First-principles data

FrBe2BO3F2 in R32, -2% biaxial strain in the (0001) plane by PBEsol (remark: without LO-TO splitting) -> highest optical phonon frequency at Γ 1332 cm-1
CsPdBr₃ in No. 12 by PBEsol -> polycrystalline transverse sound velocity 0.894 km/s, Debye temperature (elastic) 90.46 K